compound; symmetry; method; calculated band gap E_g [eV]
CuAlOS; P4/nmm; DFT-HSE06; 1.60